First-principles data

DFT-r2SCAN run on Li2Rh2ZnAl2Si (space group P-4m2) finished: volume = 13.1 Å³/atom
DFT-r2SCAN run on VP2O7 (space group C2/c) finished: bulk modulus = 33 GPa
DFT-r2SCAN run on LaAgBiSb3O11 (space group P23) finished: bulk modulus = 131 GPa
r2SCAN+rVV10 run on Cs3Al2H3F6 (space group P63/mmc) finished: density = 3.76 g/cm³, energy above competing phases = 13 meV/atom
DFT-r2SCAN run on Hg2Au2O7 (space group Fd-3m) finished: volume = 12.6 Å³/atom
r2SCAN+D4 run on Ge16IF31 (space group P1) finished: formation energy = -2.12 eV/atom
DFT (LDA) run on ScTiPd2Sn2 (space group P-4m2), neutral Vac_Ti finished: change of the net moment by a vacancy = 0.00 μB
DFT-r2SCAN run on Ni9Au2O13 (space group Cm) finished: formation energy = -0.95 eV/atom
DFT-r2SCAN run on V2O5 (space group P-4m2) finished: electronic permittivity behind the polarons = 5.87, static permittivity behind the polarons = 36.5, mean energy of the longitudinal polar phonons = 85 meV
DFT-r2SCAN run on ScRhZrRuTe2 (space group R3m) finished: calculated band gap = 1.05 eV
DFT-r2SCAN run on (0001)-oriented CsNb9C6Se6 surface (space group P-31m) finished: surface energy = 0.25 J/m2
r2SCAN+rVV10 run on Zn4P2BrCl (space group I-42m), face: (0 0 1) finished: share of the equilibrium shape on {001} = 20 %
DFT-HSE06 run on GaAl(BO3)2 (space group R-3) finished: calculated least direct gap = 7.06 eV, calculated band gap with spin-orbit coupling = 7.05 eV
DFT-HSE06 run on Bi2(CO3)3 (space group R-3c) finished: calculated least direct gap = 5.26 eV, calculated band gap with spin-orbit coupling = 3.97 eV, density = 5.11 g/cm³, energy above competing phases = 80 meV/atom
evGW0 from r2SCAN run on barium hexafluorogermanate (space group R-3m) finished: least direct gap by evGW0 = 11.71 eV
DFT-r2SCAN run on Cu29O16 (space group R-3m) finished: density = 5.89 g/cm³, energy above competing phases = 75 meV/atom, cohesive energy = 3.99 eV/atom, states at Fermi level = 0.55 per eV per atom
DFT-r2SCAN run on CsGaTeSe (space group C2/c) finished: density = 4.63 g/cm³, energy above competing phases = -14 meV/atom, cohesive energy = 3.13 eV/atom
DFT-r2SCAN run on NaBiSiO5 (space group C2/c) finished: volume = 12.8 Å³/atom
r2SCAN+U (on a learned potential's structures, which DFT didn't relax again where its forces were small, with any size correction from that potential's own relaxations) run on MnP2O7 (space group Cmcm), ion: H, by: interstitial, directions: 1 finished: migration barrier for interstitial H along the easiest path = 0.39 eV
r2SCAN+rVV10 run on Rb12Na5MoBi5Cl (space group Amm2) (remark: the magnetic order is undecided) finished: largest atomic moment = 3.10 μB, magnetisation = 0.06 T, lead of parallel spins over the best other order = -1 meV per magnetic atom
RPA, on RPBE's structures run on (10-11)-oriented LaPt5 surface (space group P6/mmm) finished: adsorption energy of CO in the RPA = -1.82 eV
DFT-r2SCAN run on Sr7ZnMn16F48 (space group P31m) finished: formation energy = -3.21 eV/atom
r2SCANh run on Cs6AlSb3 (space group P63/mmc) finished: magnetic moment = 0.00 μB/atom
DFT-r2SCAN run on Co4Rh5Zn (space group P4/mmm) finished: bulk modulus = 217 GPa
r2SCAN+rVV10 run on PaVO5 (space group Pnma) finished: magnetic moment = 0.00 μB/atom
r2SCAN+rVV10 run on K6Na6C28H9 (space group P3) finished: formation energy = -0.09 eV/atom
r2SCAN+rVV10 run on ZnSeO3 (space group Pnma) finished: shear modulus = 50 GPa, Young's modulus = 130 GPa
r2SCAN+rVV10 run on (101)-oriented Cs4Ca3I10 surface (space group I4/mmm) finished: surface energy = 0.21 J/m2
r2SCAN+rVV10 run on hafnium trisulfide (space group P21/m), nonmagnetic calculation finished: density = 5.58 g/cm³, cohesive energy = 5.37 eV/atom [measured: HfS3 (P21/m): density 5.7 g/cm³]
DFT-r2SCAN run on HfPtGe (space group P63mc) finished: formation energy = -0.95 eV/atom
r2SCAN+rVV10 run on Ba2BeSb2 (space group Ibam), (110) surface finished: surface energy = 0.54 J/m2
DFT-r2SCAN run on Ni3Pt8Cu (space group P-3m1) (remark: the magnetic order is undecided) finished: magnetic moment = 0.15 μB/atom